First-principles data

HSE06 run on rhombohedral SnAsTe3 [R3m] (remark: doubtful: it includes the strain energy of another functional's geometry) finished: ΔEf = -0.06 eV atom⁻¹
PBEsol run on rhombohedral KRbSn2S3 [R-3m] finished: ΔEf = -0.72 eV atom⁻¹
vdW-DF-cx run on tetragonal W8Cr [I4/mmm] (remark: doubtful: it includes the strain energy of another functional's geometry) finished: ΔEf = 0.04 eV atom⁻¹
PBEsol run on orthorhombic PbGeSi3 [Imm2] finished: ΔEf = 0.22 eV atom⁻¹
vdW-DF2 run on Ca2La3Ir2 [C2/m] (remark: doubtful: it includes the strain energy of another functional's geometry) finished: ΔEf = -0.60 eV atom⁻¹
SOGGA11 run on triclinic Zr3S2Te3Se [P1] (remark: doubtful: it includes the strain energy of another functional's geometry) finished: ΔEf = -1.27 eV atom⁻¹
HSE06 run on SrHfP2 [R3m] (remark: doubtful: it includes the strain energy of another functional's geometry) finished: ΔEf = -1.27 eV atom⁻¹
MACE-MPA-0 (machine-learned potential) run on rhombohedral Sr12AgPt3 [R-3] finished: ΔEf = -0.44 eV atom⁻¹
r2SCAN run on hexagonal Ti2Si [P-62m] finished: ΔEf = -0.72 eV atom⁻¹
r2SCAN run on Hf3Zr5In2Bi2 [Imm2] finished: ΔEf = -0.27 eV atom⁻¹
r2SCAN run on Fe2Al3Si [Fd-3m] finished: ΔEf = -0.25 eV atom⁻¹
PBEsol run on Hf3Se [Cmcm] finished: ΔEf = -0.63 eV atom⁻¹
r2SCAN+SOC run on orthorhombic PdAu3In [Cmcm] (remark: doubtful: it includes the strain energy of another functional's geometry) finished: ΔEf = -0.25 eV atom⁻¹
SevenNet-0 (machine-learned potential) run on melilite-type strontium magnesium disilicate finished: ΔEf = -3.03 eV atom⁻¹ [observed: formation enthalpy = -921.74 kcal/mol (298 K)]
r2SCAN+rVV10 run on orthorhombic SiSn [Pmna] finished: ΔEf = 0.13 eV atom⁻¹
HSE06 run on AuCu4Mg3Zn [Fmm2] finished: ΔEf = -0.14 eV atom⁻¹
vdW-DF run on rhombohedral Si7C4Ge3 [R3] (remark: doubtful: it includes the strain energy of another functional's geometry) finished: ΔEf = 0.21 eV atom⁻¹
PBEsol run on tetragonal Au5Ag4Al [P4/mmm] finished: ΔEf = -0.13 eV atom⁻¹
r2SCAN run on monoclinic PtPd8Zn2 [C2/m] finished: ΔEf = -0.27 eV atom⁻¹
PET-MAD-S 1.6 (machine-learned potential) run on rhombohedral BaRa2Al3Si3H3 [R3] finished: ΔEf = -0.44 eV atom⁻¹
MACE-MPA-0 (machine-learned potential) run on orthorhombic Ta4CoNi [Cmme] finished: ΔEf = -0.24 eV atom⁻¹
r2SCAN+D3(BJ) run on orthorhombic ZrTiVN4 [Cmc21] finished: ΔEf = -1.58 eV atom⁻¹
PBEsol run on tetragonal CaCu4Zn2 [I4/mmm] finished: ΔEf = -0.12 eV atom⁻¹
PBEsol run on triclinic Y2Mg3SiGe [P-1] finished: ΔEf = -0.51 eV atom⁻¹
r2SCAN run on tetragonal Sr2CuSi2O7 [P-421m] finished: ΔEf = -2.82 eV atom⁻¹
HSE06 run on orthorhombic Sr2Au2Ge3 [Cmcm] (remark: doubtful: it includes the strain energy of another functional's geometry) finished: ΔEf = -0.54 eV atom⁻¹
PBEsol run on RuCo3Cu [R3m] finished: ΔEf = 0.16 eV atom⁻¹
MS-B86bl run on tetragonal Pd10InHgSe2 [I4/mmm] (remark: doubtful: it includes the strain energy of another functional's geometry) finished: ΔEf = -0.29 eV atom⁻¹
SCAN+rVV10 run on orthorhombic BaBi5 [Immm] (remark: doubtful: it includes the strain energy of another functional's geometry) finished: ΔEf = -0.33 eV atom⁻¹
PET-OMAD-S (machine-learned potential) run on rhombohedral Zr4Se7S [R3m] finished: ΔEf = -1.37 eV atom⁻¹
r2SCAN run on tetragonal Ce2PtRh5B2 [I4/mmm] (remark: doubtful: it includes the strain energy of another functional's geometry) finished: ΔEf = -0.77 eV atom⁻¹
PBEsol run on hexagonal Mg6Y6Rh2Ag2ZnAu [P-6] finished: ΔEf = -0.47 eV atom⁻¹